According to DFT (PBE), ZnNi2HfSb2 in R3m has a magnetic moment of 0.00 Bohr magnetons per atom.